First-principles data

Task: estimate the PET-MAD-S 1.6 (machine-learned potential) result for the (001) surface of rock-salt AgCl (space group Fm-3m) (10.9 Å film).
Answer: surface energy 0.21 J/m2

Task: estimate the DFT-PBE result for the (0001) surface of NbMo2 (space group P-3m1) (8.4 Å film).
Answer: surface energy 3.10 J/m2

Task: estimate the DFT-PBE result for the (100) surface plane of ordered Ga0.5Al0.5P (space group P-4m2, no. 115) (thickness t = 13.6 Å).
Answer: surface energy 0.83 J/m2

Task: estimate the PET-OMat-S (machine-learned potential) result for the (110) surface plane of molybdenum (Mo) (thickness t = 17.9 Å).
Answer: surface energy 2.78 J/m2
In the lab, Mo (bcc, Im-3m) shows a mean surface energy of 2.2 J/m².

Q: What does DFT-PBEsol give for the (100) surface of PdNiGe2 (space group Pmn21) (5.2 Å film)?
A: The surface energy is 1.39 J/m2.

Q: What does PET-OMat-S (machine-learned potential) give for the (11-20) surface plane of Cr1 Sb2 Ti1 (space group P-3m1, no. 164) (thickness t = 8.1 Å)?
A: The surface energy is 1.03 J/m2.

Task: estimate the DFT-PBE result for the (100) surface plane of Hg2 Mg1 O6 Zn3 (space group C2, no. 5) (thickness t = 5.1 Å) (remark: doubtful: it includes the strain energy of another functional's geometry).
Answer: surface energy 0.55 J/m2

Q: What does PBE+D3(BJ) give for the (010) surface plane of Bi1 Sb3 Se1 Te5 (space group Cm, no. 8) (thickness t = 4.3 Å) (remark: doubtful: it includes the strain energy of another functional's geometry)?
A: The surface energy is 0.51 J/m2.

Task: estimate the DFT-PBE result for the (11-20) surface plane of lithium chloride (LiCl) (space group P63mc, no. 186) (thickness t = 7.9 Å).
Answer: surface energy 0.20 J/m2

Q: What does DFT-PBE give for the (010) surface of PdSe2 (space group Pa-3) (9.4 Å film)?
A: The surface energy is 0.21 J/m2.

Q: What does DFT-PBE give for the (001) surface plane of As1 Ir2 S2 Sb1 (space group P21, no. 4) (thickness t = 5.9 Å) (remark: doubtful: it includes the strain energy of another functional's geometry)?
A: The surface energy is 1.05 J/m2.

Task: estimate the RPBE result for the (10-10) surface plane of dhcp palladium (thickness t = 9.5 Å) (remark: doubtful: it includes the strain energy of another functional's geometry).
Answer: surface energy 1.16 J/m2
In experiments on Pd (fcc, Fm-3m), the mean surface energy is 2.1 J/m².